{"compound": "scandium chromium sulfide (Sc₃CrS₆)", "space_group": "R-3", "method": "DFT-PBEsol", "energy of formation [eV per atom]": -1.63}
{"compound": "V₄CoRh₅Pt₂ intermetallic", "space_group": "C2/m", "method": "DFT-r2SCAN", "energy of formation [eV per atom]": -0.39}
{"compound": "BaSrMg₂In₆ intermetallic", "space_group": "C222", "method": "MS0", "energy of formation [eV per atom]": -0.45}
{"compound": "Zr₅TiNbBi intermetallic", "space_group": "Amm2", "method": "DFT-PBEsol", "energy of formation [eV per atom]": -0.07}
{"compound": "LaY₅AsP₅", "space_group": "P1", "method": "WC", "remark": "doubtful: it includes the strain energy of another functional's geometry", "energy of formation [eV per atom]": -1.67}
{"compound": "ScTi₃Co₁₆Au₄ intermetallic", "space_group": "P-43m", "method": "DFT-r2SCAN", "remark": "doubtful", "energy of formation [eV per atom]": -0.18}
{"compound": "Ti₄AuC₂As", "space_group": "P-6m2", "method": "rMS-RPBEl", "remark": "doubtful: it includes the strain energy of another functional's geometry", "energy of formation [eV per atom]": -0.83}
{"compound": "sodium lithium ruthenium oxide (NaLiRu₂O₆)", "space_group": "C2", "method": "vdW-DF2", "remark": "doubtful: it includes the strain energy of another functional's geometry", "energy of formation [eV per atom]": -1.46}
{"compound": "Zr3Mn3Ir3Si2Ge", "space_group": "Imm2", "method": "DFT-HSE06", "energy of formation [eV per atom]": -0.36}
{"compound": "copper hafnium sulfide (Cu₂HfS₃)", "space_group": "P2₁/m", "method": "r2SCAN+D3(BJ)-ATM", "energy of formation [eV per atom]": -1.08}
{"compound": "CdHgMg2SSe3", "space_group": "Cm", "method": "WC", "remark": "doubtful: it includes the strain energy of another functional's geometry", "energy of formation [eV per atom]": -0.86}
{"compound": "Ba2ZnAsSb", "space_group": "P21/m", "method": "DFT-r2SCAN", "energy of formation [eV per atom]": -1.10}
{"compound": "Sc₂Pd₂Sn intermetallic", "space_group": "P4/mbm", "method": "DFT-r2SCAN", "energy of formation [eV per atom]": -0.92}
{"compound": "Ni₆Ag₂SnPb₁₁ intermetallic", "space_group": "Pm", "method": "DFT (LDA)", "remark": "doubtful: it includes the strain energy of another functional's geometry", "energy of formation [eV per atom]": 0.18}
{"compound": "Nb₄Ru intermetallic", "space_group": "C2/m", "method": "r2SCAN+SOC", "remark": "doubtful: it includes the strain energy of another functional's geometry", "energy of formation [eV per atom]": -0.15}
{"compound": "CoPt₅Cu₄ intermetallic", "space_group": "P4/mmm", "method": "DFT-r2SCAN", "energy of formation [eV per atom]": -0.16}
{"compound": "PtNiSi2", "space_group": "P21/m", "method": "SevenNet-0 (machine-learned potential)", "energy of formation [eV per atom]": -0.60}
{"compound": "diyttrium triselenide (Y₂Se₃)", "space_group": "R-3c", "method": "DFT-r2SCAN", "energy of formation [eV per atom]": -2.19}
{"compound": "Ti₄NiZn intermetallic", "space_group": "P4/mmm", "method": "DFT (LDA)", "remark": "doubtful: it includes the strain energy of another functional's geometry", "energy of formation [eV per atom]": -0.23}
{"compound": "hafnium niobium titanium carbide (Hf₂Nb₂Ti₃C₇)", "space_group": "R-3m", "method": "DFT-HSE06", "energy of formation [eV per atom]": -0.92}
{"compound": "Co₂PtAl₃ intermetallic", "space_group": "P4/mmm", "method": "DFT-r2SCAN", "energy of formation [eV per atom]": -0.67}
{"compound": "VPt₃Zn₂ intermetallic", "space_group": "P4/mmm", "method": "r2SCAN+SOC", "energy of formation [eV per atom]": -0.59}
{"compound": "D022-TiNi₃", "method": "DFT-PBEsol", "energy of formation [eV per atom]": -0.45, "measured": "TiNi3 (hexagonal, P63/mmc): formation enthalpy = -139.3 kJ/mol (298 K)"}
{"compound": "Ga₄N₂PAs", "space_group": "Cm", "method": "r2SCAN-L", "remark": "doubtful: it includes the strain energy of another functional's geometry", "energy of formation [eV per atom]": -0.21}
{"compound": "La3CoAl3Si2", "space_group": "P-62m", "method": "r2SCAN+rVV10", "energy of formation [eV per atom]": -0.59}
{"compound": "La₃Zn₂CdGa₉ intermetallic", "space_group": "F222", "method": "DFT-r2SCAN", "energy of formation [eV per atom]": -0.57}
{"compound": "ScNi₅Al₄ intermetallic", "space_group": "P4/mmm", "method": "DFT-PBEsol", "energy of formation [eV per atom]": -0.63}
{"compound": "PdPtPTe3", "space_group": "C2/m", "method": "DFT-HSE06", "remark": "doubtful: it includes the strain energy of another functional's geometry", "energy of formation [eV per atom]": -0.31}
{"compound": "Hf2TaIr5", "space_group": "Pbam", "method": "BEEF-vdW", "remark": "doubtful: it includes the strain energy of another functional's geometry", "energy of formation [eV per atom]": -0.81}
{"compound": "Sr₂BaCa₃N₂Sb₂", "space_group": "Fmmm", "method": "vdW-DF2", "energy of formation [eV per atom]": -1.07}
{"compound": "V₃WRu₂ intermetallic", "space_group": "Cmmm", "method": "r2SCAN+SOC", "energy of formation [eV per atom]": -0.28}
{"compound": "HRhS₂", "space_group": "Pmn2₁", "method": "rVV10", "energy of formation [eV per atom]": -0.42}